polar orthorhombic ZrO$_2$ (space group Pca2_1) with compensating V_O on 1.56% of O sites and Y on 6.25% of cation sites, the dopants filling adjacent cation planes normal to the b axis in turn, no applied stress or strain, modeled with a Zr$_{30}$Y$_2$O$_{63}$ cell / r2SCAN+rVV10 / average Bader charge of Y: 2.24 e / average Bader charge of Zr: 2.69 e / average Bader charge of O: -1.35 e